## CdAlPS (Pmm2)
r2SCANh results
theoretical band gap E_g: 2.7 eV

## W2Br3Cl3 (Amm2)
r2SCAN+U+rVV10 results
cell volume per atom: 28 Å3/atom

## CrNi2H2 (C2/m)
r2SCAN meta-GGA results
magnetic moment per atom: 0.0 μB per atom

## Ba2Ni3F15 (P1)
r2SCAN+U results
E_f: -2.5 eV atom⁻¹

## Li9Ti10Ni10Al11 (P-4m2)
r2SCAN meta-GGA results
theoretical band gap E_g: 0.0 eV

## RbKCoO3 (P21/m)
r2SCAN+U results
density ρ: 3.40 g/cm3
energy relative to competing phases: 0 meV/atom

## (SOCl2)2(Cl2) (P-1)
r2SCAN+D4 results
density ρ: 1.98 g/cm3

## Heusler LiRhGa2
r2SCAN meta-GGA results
density ρ: 7.64 g/cm3
energy relative to competing phases: -9 meV/atom
cohesive energy (E_coh): 3.75 eV atom⁻¹
total DOS at the Fermi energy: 0.34 per eV per atom